According to DFT (PBEsol), a neutral tantalum antisite on the molybdenum site in Ta₃Mo (space group Fm3̄m, #225) (tantalum-rich, 32 atoms/cell) has a formation energy of -0.01 eV.
According to DFT (r2SCAN), a neutral W vacancy in TaWSe3Te (space group Imm2) (24-atom cell, from the pure elements) (remark: doubtful: it includes the strain energy of another functional's geometry) has a formation energy of 3.03 eV.
According to PET-OMAD-S (machine-learned potential), a neutral Au vacancy (site 1 of 2) in Ba6IrPtAu2 (space group R3) (30-atom cell, from the pure elements) has a formation energy of 0.96 eV.
According to r2SCAN+rVV10, a neutral Ta vacancy (site 1 of 2) in Ta3NbCo12 (space group P-6m2) (48-atom cell, from the pure elements) (remark: doubtful: the cells may be in different spin or electronic states, so their differences needn't come from the stated change) has a formation energy of 2.31 eV.
At the MACE-MPA-0 (machine-learned potential) level, a neutral Sb-on-Au antisite in SrAu4Sb (space group F-43m) (24-atom cell, from the pure elements) shows a formation energy of 0.52 eV.
According to DFT (r2SCAN), a neutral Ge-on-Rh antisite (site 3 of 3) in Sr2Rh5Ge4 (space group Fmmm) (33-atom cell, from the pure elements) has a formation energy of 2.39 eV.
At the DFT (PBEsol) level, a neutral Ba interstitial in cubic BaF2 (space group Fm-3m) (24-atom cell, Ba-rich) shows a formation energy of 3.29 eV.
According to BLYP+D3(BJ), a neutral vacant mercury site (site 2 of 3) in Hg₅O₄Br₂ (space group Ibam, #72) (44-site supercell, all Δμ = 0 relative to the elemental phases) (remark: doubtful: it includes the strain energy of another functional's geometry) has a formation energy of 4.69 eV.
At the r2SCAN+SOC level, a neutral vacant strontium site in SrAlSi₂ (space group P3̄m1, #164) (32-site supercell, all Δμ = 0 relative to the elemental phases) shows a formation energy of 3.22 eV.
At the LAK level, a neutral Zn interstitial in Hg3Zn3Se4Te2 (space group Cm) (36-atom cell, from the pure elements) (remark: doubtful: it includes the strain energy of another functional's geometry) shows a formation energy of 0.53 eV.
At the SCAN+rVV10 level, a neutral interstitial oxygen atom in KIBr₆ (space group P1̄, #2) (24-site supercell, all Δμ = 0 relative to the elemental phases) (remark: doubtful: it includes the strain energy of another functional's geometry) shows a formation energy of 0.32 eV.
At the hybrid DFT (HSE06) level, a neutral zinc antisite on the germanium site in ZnSnGe₂O₇ (space group C2, #5) (33-site supercell, all Δμ = 0 relative to the elemental phases) shows a formation energy of 5.48 eV.
At the DFT (PBEsol) level, a neutral gallium antisite on the aluminum site (site 4 of 4) in Ga₄Al₄AsSb₇ (space group P1, #1) (32-site supercell, all Δμ = 0 relative to the elemental phases) shows a formation energy of 0.07 eV.
At the DFT (PBEsol) level, a neutral vacant phosphorus site (site 4 of 4) in Fe₃CoP₄ (space group Pm, #6) (32-site supercell, all Δμ = 0 relative to the elemental phases) shows a formation energy of 3.56 eV.
At the DFT (r2SCAN) level, a neutral interstitial boron atom in CrPt₂ (space group Fmmm, #69) (chromium-rich, 36 atoms/cell) shows a formation energy of 0.70 eV.
At the SOGGA11 level, a neutral Zn-on-Rh antisite (6-fold site) in SrRh2Zn2 (space group I4/mmm) (30-atom cell, from the pure elements) (remark: doubtful: it includes the strain energy of another functional's geometry) shows a formation energy of 0.00 eV.